Q: What does HSE06 hybrid DFT give for a Ti3AuAl2(010) slab [No. 65] (5.9 Å film)?
A: The density of electronic states g(E) within roughly 0.2 eV on either side of the Fermi level is 0.700 states/eV per atom.

Q: What does DFT-LDA give for a neutral Zr vacancy in Zr4Ni7Ge6 [Im-3m] (34-atom cell)?
A: The density of electronic states g(E) within roughly 0.4 eV on either side of the Fermi level is 0.706 states/eV per atom.